Simulation summary

[r2SCAN meta-GGA] the Σ3 (112)[1-10] symmetric tilt grain boundary in diamond-cubic Si (remark: not checked against measurements; a lower structure may exist): separation work = 2.94 J/m²
[r2SCAN ΔSCF on r2SCAN+rVV10 geometries] bare NiSi(010), in the setting Pnma, whose b is the shortest axis, surface Si atom (bonded to 4 Ni and Si, and to Cl of the adsorbate; 0.1 Å above the adsorbate-free surface's top heavy atom) beside reacted WOCl4 (split into Cl3OW (on Ni and Si) and Cl (on Si)), coverage 0.89 per nm² (remark: its lab check passed, but had no case like this; the thin slab distorts; the surface is metastable, as it has a lower form; other products may be lower): binding energy of the Si 2p3/2 photoemission line (zero at the Fermi level, calibrated using one measured line) = 99.79 eV, binding energy offset of the silicon 2p3/2 photoemission peak from the substrate's own peak = 0.23 eV, initial-state contribution to the substrate-referenced silicon 2p3/2 binding-energy shift = 0.16 eV, ΔBE_final(Si 2p3/2) vs. substrate peak = 0.07 eV
[PBE0-D3(BJ)//ωB97X-D3(BJ)] gas-phase DEA reaction Co(O)H2 + e⁻ → Co(O)H + H⁻ (remark: not checked against measurements; the double hybrid and the other functionals disagree; a species has a lower, rearranged form; the neutral has a lower form): thermodynamic energy threshold E_thr at 0 K = 0.66 eV
[PBE0-D3(BJ) on r2SCAN+rVV10 geometries] amorphous silicon oxycarbide with 9% C and no H (modelled as Si42C10O64), one Xe atom (remark: not checked against measurements; the glass is a bond-switching model; in some cells the top is approximate, as no saddle converged): overall permeation barrier along the optimal minimum-energy path (MEP) through the glass, referenced to the isolated gas species (5-cell median) = 1.89 eV, migration barrier from the lowest-energy site to the highest saddle point on the most favorable path through the glass, median across 5 simulation cells = 2.36 eV
[optB88-vdW//rev-vdW-DF2] COH* → OH* + C* on O/Rh(111) (O precoverage = 6.0 nm⁻²), surface cell area 1.01 nm² (remark: not checked against measurements): reaction energy E_rxn, non-interacting separate adsorbates = 1.14 eV
[DD-r2SCAN] α-Al2O3 (R-3c), Mo on Al's site, in its lowest form at each charge (remark: not checked against measurements): ΔV_rel (q = +1, EF = EV) = 8.0 Å³, relaxation volume ΔV_rel of the +1 charge state, Fermi energy at the conduction band edge = 16.1 Å³
[r2SCAN+rVV10] free-standing (100) slab of polar orthorhombic (Pca21) HfO2 with 6 cation layers, polarization along c, H2O adsorbed on both sides, 4 per side per 25 Å² surface cell (remark: not checked against measurements): ⟨q_Bader⟩ of surface H2O not bound to cations = 0.00 e
[HSE06 on r2SCAN geometries] underdense amorphous InGaZnO4 of density 5.53 g/cm³, O atom (bonded to 1 In and 2 Zn; 3.40 Å from the defect) at an O vacancy holding one H (charge -1; as H on metal; the missing O was bonded to 2 In, 1 Ga and 1 Zn; nearest metals Zn at 1.6 Å, In at 2.0 Å, In at 2.7 Å, Ga at 3.3 Å and Zn at 3.4 Å) (remark: such values missed their lab check; a learned potential made the glass; metals trap two of the electrons, and in HSE06 such forms are almost never as stable as charge +1; includes a lasting rearrangement of the glass): ¹⁷O quadrupolar coupling constant C_Q = 4.91 MHz
[HISS] a Ga dangling bond (backed by three N) with added OH near the interface of SiO2 on the polar faces of GaN, 0.7 Å into the GaN from interface 1, the Ga face, (0001), of GaN against SiO2 (remark: one site in one model; a lower structure may be missing; the passivant also bonds to other atoms; the defect moves or rebonds away from this site; the same calculation in HSE06 missed its lab check): +2/0 CTL relative to the GaN VBM = 2.60 eV
[r2SCAN+rVV10] SiHCl3 adsorbate on a free graphene layer, associative (non-dissociative) adsorption at 0.77 nm⁻²: nearest nonbonded approach of adsorbate Cl to surface C = 3.49 Å, largest Δr(Si–H) upon adsorption = 0.000 Å, largest Δr(Si–Cl) upon adsorption = 0.000 Å
[DFT (PBEsol)] Mo (Im-3m), Mo-site Sb impurity at the edge dislocation (b = 1/2⟨111⟩), 1/2⟨111⟩(110) slip system, dislocation line along ⟨112⟩, one defect every 7.7 Å along the dislocation: nearest-neighbor distance of Sb in the bulk = 2.77 Å, Lowdin charge of Sb, bulk = 0.05 e
[TASK] interstitial H near the interface of pseudomorphic Si on Si0.75Ge0.25(001), in Si0.75Ge0.25, 8.2 Å from interface 1, bonds to 2 Si in charge state +1, to 1 Si in charge state -1 (remark: one site in one model; the same calculation in HSE06 missed its lab check): +1/-1 CTL relative to the Si0.75Ge0.25 VBM = 0.41 eV
[RPBE] B at the Σ5 (310)[001] symmetric tilt grain boundary in fcc Ir, boundary loaded with 1.07 solute atoms per nm² (remark: the same calculation in r2SCAN missed its lab check): most negative segregation energy among the sites, from the most stable site in bulk Ir (negative = attractive) = -1.60 eV
[transition-state theory on rev-vdW-DF2//r2SCAN+rVV10] adsorbate-free Si0.75Ge0.25(001)-(2×1) with its in-plane lattice constrained to that of Si (−1.0%), reaction SiH4(g) → SiH3* + H* (dissociative adsorption; SiH3 goes to the Ge atom and H to the Si atom) at the two atoms of one dimer (bare Si and bare Ge), 2.36 nm² surface cell (remark: r2SCAN+rVV10 missed its lab check on barriers; one random arrangement of the alloy): log10 of the gas-surface reaction rate in s⁻¹ per free site at a reactant gas pressure of 1 Torr and 400 °C = 1.7, log10 of the gas-surface reaction rate in s⁻¹ per free site at a reactant gas pressure of 1 Torr and 600 °C = 2.0, log10 of the gas-surface reaction rate in s⁻¹ per free site at a reactant gas pressure of 1 Torr and 800 °C = 2.3, log10 of the gas-surface reaction rate in s⁻¹ per free site at a reactant gas pressure of 1 Torr and 1000 °C = 2.5, common logarithm of the rate constant in s⁻¹ for the adsorbed reactant to cross the barrier at 400 °C = 8.9, common logarithm of the rate constant in s⁻¹ for the adsorbed reactant to cross the barrier at 600 °C = 9.7
[r2SCAN+rVV10] free-standing TiO2 in the rutile structure (P42/mnm, (001) slab, thickness = 10 cation layers), after in-plane lattice relaxation, areas referred to the as-cut slab, bare surfaces (remark: not checked against measurements): eff. coordination no., cation layer 1 from the surface, avg. of both faces = 3.9, eff. coordination no., cation layer 2 from the surface, avg. of both faces = 4.8, eff. coordination no., cation layer 3 from the surface, avg. of both faces = 5.2, eff. coordination no., cation layer 4 from the surface, avg. of both faces = 5.4, eff. coordination no., cation layer 5 from the surface, avg. of both faces = 5.5
[RPBE//r2SCAN+rVV10] monolayer MoS2 with 1.4 H per nm² adsorbed, reaction 1/2 H2(g) → H(surface), 1.40 nm² surface cell (remark: not checked against measurements): integral reaction energy at this coverage, averaged from zero coverage = 1.59 eV
[DFT (PBEsol)] anatase TiO2 with 1 La for Ti and 1 interstitial H in 16 formula units, lowest arrangement found, stress-free, space group Pm, the ideal anatase cell's axes a ≤ b (remark: not checked against measurements; includes local shifts around the defects): average polar displacement of Ti along a = 0.005 Å, site-averaged Ti polar displacement δb = 0.000 Å, mean Ti polar displacement along the c axis = 0.010 Å, ionic polarisation using formal charges = 2.9 μC/cm2
[r2SCAN+rVV10] AlN(10-10) with one NH2 on each surface Al atom and one H on each surface N atom, Cl atom (in AlCl2; bonded to Al; accepting 3 H bonds from N; one of 2 alike) of the adsorbed product of the step N-H* + AlCl3 → N-AlCl2* + HCl, surface coverage 1.08 nm⁻² (remark: the product may have lower forms): bond distance R(Cl–Al) = 2.16 Å, closest H···acceptor contact distance in hydrogen bonds received from N–H groups = 2.40 Å, z coordinate relative to the highest non-hydrogen atom of the slab without adsorbate = 1.3 Å
[HISS] Al on Zn's site near the interface of amorphous HfO2 on amorphous InGaZn4O7, 2.3 Å into the amorphous InGaZn4O7 from interface 1 (remark: one site in one model; shallow levels aren't counted): stable charge q between the valence and conduction band edges of a-InGaZn4O7 = 1 e
[PBEsol on r2SCAN+rVV10 geometries] free-standing (100) slab of tetragonal (P42/nmc) Hf0.5Zr0.5O2 with 8 cation layers, cations ordered in alternating Hf and Zr planes, 4 H2O added to each face of the 37 Å² surface cell, Miller indices for a 3.6 × 3.6 × 5.2 Å cell (remark: the same calculation in r2SCAN+rVV10 missed its lab check; rough, as the bare film leaves this phase): energy of adsorption on the initially bare film, per H2O (negative when energetically favoured) = -1.035 eV
[r2SCAN-D4//ωB97X-D3(BJ)] gas-phase reaction Si(OCH3)3(CH2CH2CH3) + Si(OH)3(Si(OH)3) → Si(OCH3)2(Si(OH)3)(CH2CH2CH3) + Si(OH)3(OCH3), second reactant: a molecular model of an oxygen vacancy, which is an Si-Si bond; surface modeled: silica (remark: not checked against measurements): activation enthalpy ΔH‡ at 298 K for the singlet pathway from isolated reactants = 113.8 kJ mol⁻¹
[r2SCAN+rVV10] one ruthenium atom on an unsupported 1H-WSe2 monolayer with two neighbouring selenium vacancies on the upper side, relaxed adsorption geometry, approach from above, periodic sheet of 79 atoms: E_HOMO − E_vac (atom side) = -4.89 eV, lowest unoccupied molecular orbital (LUMO) energy with respect to the vacuum on the atom's side of the sheet = -4.13 eV
[HSE06 on r2SCAN geometries] amorphous In-Zn-O with In:Zn = 5:1, O atom (bonded to 2 In and 2 Zn; 3.81 Å from the defect) at interstitial H (charge -1; as H on metal; nearest metals In at 1.9 Å, In at 1.9 Å, Zn at 2.8 Å, Zn at 2.9 Å and In at 3.1 Å) (remark: such values missed their lab check; a learned potential made the glass; usually not the lowest form at this charge; includes a lasting rearrangement of the glass): ¹⁷O quadrupolar coupling constant C_Q = -2.65 MHz
[transition-state theory on r2SCAN+rVV10] amorphous SiO2 with 4.1 OH/nm², reaction Si(nBu)(OH)3 → C4H11O3Si* + H* (by O-H scission, opening one of the surface's Si-O bonds; Si(nBu)(OH)3 = butyltrihydroxysilane), supercell area 1.45 nm², p_gas = 10 Pa (remark: this method missed its lab check on sticking probabilities; one patch of a glass that a learned potential made; the product can fall back, so it assumes a further step that takes 1 s; the slab has a lower form): log10(r_net / s⁻¹) per site at 150 °C, competing reactions neglected = 2.6, log10(r_net / s⁻¹) per site at 250 °C, competing reactions neglected = 0.4, log10(r_net / s⁻¹) per site at 350 °C, competing reactions neglected = -2.2, log10(r_net / s⁻¹) per site at 450 °C, competing reactions neglected = -4.1
[LAK ΔSCF on r2SCAN geometries] In-Ga-Zn oxide (amorphous, 3:1:2 metal atomic ratio), O atom (neighbours Ga at 1.81 Å (which has 4 O), In at 2.08 Å (6 O), In at 2.24 Å (5 O); 3.18 Å from the defect) at interstitial H (charge -1; as H on metal; nearest metals In at 1.7 Å, In at 3.1 Å, In at 3.3 Å, Ga at 3.6 Å and Zn at 3.7 Å) (remark: not checked against measurements; a learned potential made the glass; usually not the lowest form at this charge; without the cell's charged background, about 0.2 eV higher per unit of positive charge): core-electron binding energy shift ΔCEBE of O 1s from the O mean in the defect-free film = -0.22 eV
[transition-state theory with Eckart tunneling on PW6B95-D3(BJ)//ωB97X-D3(BJ)] gas-phase reaction HfCpCl3 + C6H5OH → Hf(OC6H5)CpCl2 + HCl, second reactant: a molecular model of a phenolic hydroxyl; surface modeled: an oxidised carbon mask, or a resist (remark: not checked against measurements): common logarithm of the high-pressure limiting rate coefficient in cm³ molecule⁻¹ s⁻¹ at 100 °C = -19.7, common logarithm of the high-pressure limiting rate coefficient in cm³ molecule⁻¹ s⁻¹ at 200 °C = -19.0, common logarithm of the high-pressure limiting rate coefficient in cm³ molecule⁻¹ s⁻¹ at 300 °C = -18.6, common logarithm of the high-pressure limiting rate coefficient in cm³ molecule⁻¹ s⁻¹ at 400 °C = -18.3
[HISS] dangling bond of Ge3≡Ge• type near the Ge(001)/GeO2 interface, 0.9 Å into the Ge from interface 1, total charge +1, reaction: Ge-H + H in a bond of the channel → bare Ge + H2 (remark: one path at one site in one model; an end point may not be fully relaxed; the path dips below its end; not checked against measurements): product-state energy referenced to the neutral dangling bond alone, gaseous H2 and a hole at the valence band edge of Ge = 0.32 eV
[a collision-limit estimate on ωB97M-V//PBE0-D3(BJ)] gas-phase reaction PdMe2(tmeda) → PdMe2 + tmeda, tmeda: tetramethylethylenediamine (remark: not checked against measurements): upper bound on log10(k∞/s⁻¹) at 200 °C = 0.9, upper bound on log10(k∞/s⁻¹) at 300 °C = 4.2, upper bound on log10(k∞/s⁻¹) at 400 °C = 6.4
[r2SCAN meta-GGA] In-Ga-Zn oxide (amorphous, 1:1:2 metal atomic ratio), O atom (neighbours Zn at 1.99 Å (which has 5 O), In at 2.15 Å (6 O), In at 2.16 Å (5 O); 3.19 Å from the defect) at an O vacancy holding one H (charge 0; as H on metal; the missing O was bonded to 1 In, 1 Ga and 2 Zn; nearest metals In at 2.0 Å, In at 2.0 Å, Zn at 2.1 Å, Ga at 2.6 Å and Zn at 3.3 Å) (remark: not checked against measurements; a learned potential made the glass; it may ionize in a larger cell; this form is never the stable one in HSE06): ¹⁷O isotropic hfcc = -44.2 MHz, ¹⁷O HFC tensor principal value of least magnitude = -37.3 MHz, ¹⁷O hyperfine principal value (intermediate in magnitude) = -37.4 MHz, ¹⁷O hyperfine tensor eigenvalue of greatest magnitude = -57.9 MHz
[DFT (PBEsol)] Ru(0001) (clean), band of the antisymmetric C-H stretch of CH2 bonded to C and S (mixed with the antisymmetric C-H stretch of CH3 bonded to C; one mode per cell) at the reacting site after the step EtSH → SEt* + H* (EtSH dissociates at a bond to H), cell area 1.0 nm² (remark: not checked against measurements; the product may have lower forms): IR intensity per cell from the dynamic dipole normal to the surface = 0.0 km/mol
[PBEsol on r2SCAN+rVV10 geometries] rutile TiO2 with 1 Pb for Ti and 1 O vacancy in 16 formula units, lowest arrangement found, stress-free, space group Cm, the ideal rutile cell's axes a ≤ b (remark: this method missed its lab check; the rutile cell is partly reconstructed; the rutile cell can't hold a distortion that may lower it): optical dielectric constant ε_opt (E ∥ a) = 6.91, high-frequency relative permittivity ε∞ in the b direction = 6.91, ε∞ (E ∥ c) = 8.15
[transition-state theory with Eckart tunneling on ωB97M-V//ωB97X-D3(BJ)] the gas-phase reaction TiCl4 + cyclo[CH2SiH2CH2SiH2] → Ti(CH2SiH2CH2SiH2Cl)Cl3, second reactant: a molecular model of a carbosilane ring of two Si; surface modeled: a low-k organosilicate (remark: not checked against measurements; another of the model's groups binds in the highest saddle, which may lie too low): log10 of the per-collision reaction probability at 100 °C in the high-pressure limit = -23.0, log10 of the per-collision reaction probability at 200 °C in the high-pressure limit = -19.3, log10 of the per-collision reaction probability at 300 °C in the high-pressure limit = -16.9, log10 of the per-collision reaction probability at 400 °C in the high-pressure limit = -15.2